{"formula": "tetragonal CaCl2", "xc": "r2SCAN+rVV10 shifted to the HSE06 gap", "long-wavelength refractive index": 1.65, "high-frequency dielectric constant": 2.71, "RI at 589 nm": 1.67, "long-wavelength Δn": 0.024, "birefringence (λ = 589 nm)": 0.025, "reciprocal dispersive power": 49, "experiment": "CaCl2 (phase not stated): refractive index 1.52 (orthorhombic)"}
{"formula": "TlY(CO3)2", "sg": "#15", "xc": "r2SCAN shifted to the HSE06 gap with spin–orbit coupling", "E_onset (direct absorption, α = 1/μm) [eV]": 5.67, "calculated E_onset − Eg [eV]": 0.22, "E_onset (direct absorption, α = 10/μm) [eV]": 5.86, "direct optical absorption coefficient α at λ = 589 nm [per μm]": 0.00, "limiting efficiency of a 0.5-micrometre-thick solar cell based on the direct absorption spectrum [%]": 0.0}
{"formula": "Fr2MnF4", "sg": "I4/mmm", "xc": "r2SCAN+U", "conduction-band effective mass parallel to the ab plane [m₀]": 0.38, "me*[001] [m₀]": 0.37}
{"formula": "Li2GeV2SiO10", "sg": "Pm", "xc": "HSE06", "calculated minimum vertical gap between the valence and conduction bands [eV]": 3.98, "calculated Eg (with SOC) [eV]": 3.68}